* MoWO6 in P4mm, tetragonal: DFT (PBE) unit-cell parameter a 5.331 angstrom, lattice parameter c 4.066 angstrom, ρ 5.401 g cm⁻³, nearest-neighbor distance averaged over all atoms 1.821 angstrom, average distance d_avg from W to the 5 nearest atoms 1.883 angstrom
* Sn2S2SeTe in P3m1, trigonal, substitutional iodine impurity at the tellurium site, +1% biaxial strain in the (0001) plane (indexed on the ordered cell), 1 in 4: PBE+D3(BJ) unit-cell parameter a 3.837 angstrom, lattice parameter c 12.03 angstrom, mean distance between the dopant and its 3 nearest neighbours 3.090 angstrom, atomic volume change ΔΩ/Ω_0 0.809 %
* CoCu in P2/m: DFT (PBEsol) unit-cell parameter a 4.384 angstrom, b lattice parameter 2.446 angstrom, lattice parameter c 8.201 angstrom, ρ 9.367 g cm⁻³, nearest-neighbor distance averaged over all atoms 2.428 angstrom, β angle of the conventional unit cell 99.06 °
* Ge2SbAuTe5 in P3m1: rVV10 unit-cell parameter a 4.301 angstrom, lattice parameter c 16.39 angstrom
* InScN2 in P3m1, trigonal: DFT (PBEsol) unit-cell parameter a 3.242 angstrom, lattice parameter c 15.66 angstrom
* GeSi13 in R3m, Al substituting for Si (site 5 of 13), 1 in 39: DFT (PBE) unit-cell parameter a 3.896 angstrom, lattice parameter c 66.64 angstrom, mean distance between the dopant and its 4 nearest neighbours 2.445 angstrom, atomic volume change ΔΩ/Ω_0 0.619 %
* GeSi7 in Pmm2, orthorhombic: DFT (PBEsol) unit-cell parameter a 3.861 angstrom, b lattice parameter 7.721 angstrom, lattice parameter c 5.460 angstrom
* AlScInN3 in Imm2, orthorhombic: DFT (PBE) unit-cell parameter a 3.125 angstrom, b lattice parameter 4.516 angstrom, lattice parameter c 9.388 angstrom, ρ 5.734 g cm⁻³, nearest-neighbor distance averaged over all atoms 2.141 angstrom, average distance d_avg from In to the 6 nearest atoms 2.290 angstrom
* WNbSe4 in P-6m2, hexagonal, substitutional chlorine impurity at the selenium site (next to 3 W), 1/16 substitution: r2SCAN+D3(BJ) unit-cell parameter a 3.366 angstrom, lattice parameter c 12.73 angstrom, mean distance between the dopant and its 3 nearest neighbours 2.499 angstrom, atomic volume change ΔΩ/Ω_0 -2.032 %
* MgHgSe2 in P3m1, trigonal: DFT (PBEsol) unit-cell parameter a 4.291 angstrom, lattice parameter c 6.919 angstrom, ρ 5.761 g cm⁻³, nearest-neighbor distance averaged over all atoms 2.601 angstrom, average distance d_avg from Se to the 4 nearest atoms 2.618 angstrom
* CsCl-type ZnTm: DFT-LDA unit-cell parameter a 3.443 angstrom, ρ 9.531 g cm⁻³, nearest-neighbor distance averaged over all atoms 2.982 angstrom, minimum distance between any two atoms 2.982 angstrom; vs experiment: a = 3.516 Å (CsCl type, 298 K)
* NaLiBa2As2 in P-62m: DFT (PBE) unit-cell parameter a 8.039 angstrom, lattice parameter c 9.484 angstrom
* CuSr2O2Br2 in I4/mmm, tetragonal, substitutional tellurium impurity at the bromine site, 1/10 substitution: PBE+D3(BJ) unit-cell parameter a 4.017 angstrom, lattice parameter c 17.04 angstrom, mean distance between the dopant and its 5 nearest neighbours 3.080 angstrom, atomic volume change ΔΩ/Ω_0 0.867 %
* In2SrBaO5 in Cc, monoclinic, substitutional yttrium impurity at the barium site, 1/4 substitution: DFT (PBE) unit-cell parameter a 17.44 angstrom, b lattice parameter 6.135 angstrom, lattice parameter c 5.969 angstrom, mean distance between the dopant and its 8 nearest neighbours 2.602 angstrom, atomic volume change ΔΩ/Ω_0 -0.522 %
* K2PtC2 in P-3m1, B substituting for C, 16.7% B: r2SCAN meta-GGA unit-cell parameter a 5.199 angstrom, lattice parameter c 5.239 angstrom, mean distance between the dopant and the closest atom 1.410 angstrom, atomic volume change ΔΩ/Ω_0 3.251 %
* In2S3, two-dimensional crystal: DFT (PBE) unit-cell parameter a 3.844 angstrom, nearest-neighbor distance averaged over all atoms 2.602 angstrom, separation of the outermost nuclei along the surface normal 6.066 angstrom, average distance d_avg from S to the 3 nearest atoms 2.645 angstrom
* InAgCs2Br6 in I4/mmm, tetragonal: DFT (PBE) unit-cell parameter a 7.947 angstrom, lattice parameter c 11.16 angstrom
* TiZr2HfO8 in P2, monoclinic: r2SCAN meta-GGA unit-cell parameter a 5.578 angstrom, b lattice parameter 5.587 angstrom, lattice parameter c 5.899 angstrom
* WZrN2 in P-6m2, hexagonal, substitutional tin impurity at the zirconium site, dopant: Sn, 12.5%: DFT (PBEsol) unit-cell parameter a 3.654 angstrom, lattice parameter c 4.381 angstrom, mean distance between the dopant and its 5 nearest neighbours 2.091 angstrom, atomic volume change ΔΩ/Ω_0 0.737 %
* alpha-MgH2 in P42/mnm, tetragonal: DFT (PBE) unit-cell parameter a 4.504 angstrom, lattice parameter c 3.008 angstrom, ρ 1.432 g cm⁻³, nearest-neighbor distance averaged over all atoms 1.939 angstrom, minimum distance between any two atoms 1.939 angstrom; vs experiment: a = 4.517, c = 3.021 Å (rutile, 298 K), density 1.44 g/cm³
* Mo7TiN8 in P3m1, trigonal, substitutional phosphorus impurity at the nitrogen site (site 2 of 4), 1/16 substitution: r2SCAN meta-GGA unit-cell parameter a 5.822 angstrom, lattice parameter c 5.630 angstrom, mean distance between the dopant and its 6 nearest neighbours 2.357 angstrom, atomic volume change ΔΩ/Ω_0 3.476 %
* antifluorite OsK2Br6: DFT (PBEsol) unit-cell parameter a 10.21 angstrom; vs experiment: a = 10.32 Å (K2PtCl6 type (J1_1))
* GeSi3 in R3m, rhombohedral: DFT (PBEsol) unit-cell parameter a 3.880 angstrom, lattice parameter c 38.01 angstrom, ρ 3.155 g cm⁻³, nearest-neighbor distance averaged over all atoms 2.366 angstrom, average distance d_avg from Ge to the 4 nearest atoms 2.388 angstrom
* GaInSe2, two-dimensional crystal: DFT (PBE) unit-cell parameter a 3.930 angstrom, b lattice parameter 6.835 angstrom, separation of the outermost nuclei along the surface normal 5.155 angstrom